[r2SCAN meta-GGA] Rh on Zr's site in amorphous Zr41Si11N48, mean over sites (remark: not checked against measurements; a learned potential made the glass; some hops don't start from their lowest state; some hops differ from the host atom's; sites were chosen for an easy hop of the host's atom): dopant–vacancy pair binding energy, adjacent Zr vacancy, positive if attractive = -0.51 eV, vacancy-hop activation energy relative to Zr self-diffusion (migration barrier difference minus binding energy) = -0.39 eV
[RPBE on r²SCAN geometries] substitutional aluminum on an zirconium site in a-Ru₅₀Zr₅₀, mean over sites (remark: not checked against measurements; a learned potential made the glass; only 1 site gave a value; sites were chosen for an easy hop of the host's atom): dopant–vacancy pair binding energy, adjacent Zr vacancy, positive if attractive = 0.02 eV, vacancy-mediated migration barrier into an adjacent Zr vacancy = 0.29 eV
[RPBE on r²SCAN geometries] substitutional aluminum on an zirconium site in a-Ni₅₀Zr₅₀, mean over sites (remark: not checked against measurements; a learned potential made the glass; some hops differ from the host atom's; only 2 sites gave a value; sites were chosen for an easy hop of the host's atom): dopant–vacancy pair binding energy, adjacent Zr vacancy, positive if attractive = -0.07 eV
[PBEsol on r²SCAN geometries] Ru on Zr's site in amorphous Ru50Zr50, mean over sites (remark: not checked against measurements; a learned potential made the glass; only 1 site gave a value; sites were chosen for an easy hop of the host's atom): dopant–vacancy pair binding energy, adjacent Zr vacancy, positive if attractive = -0.10 eV, vacancy-mediated migration barrier into an adjacent Zr vacancy = 0.72 eV